Q: What does r2SCAN meta-GGA give for C on Si's site next to F on C's site in 4H-SiC in P63mc (on the hexagonal site of Si and the quasi-cubic site of C, net spin 0 μB at charge +3 and 1 μB at charge +2, in a metastable form at charge +3)?
A: The mass-weighted displacement ΔQ between the charge states (+3/+2) is 0.61 amu^½ Å and the largest displacement of an atom between the charge states (+3/+2) is 0.06 Å.